Computed values

A Ga_Si center in zinc-blende Ge₀.₅Si₀.₅ in F-43m, cubic (ordered structure, -1 charge state) was studied in HSE06 hybrid DFT, where its Ga–Ge distance to the 4 nearest Ge neighbors equals 2.42 Å and its spring constant along the Ga–Ge axis for each of the 4 nearest Ge atoms equals 7.3 eV/Å².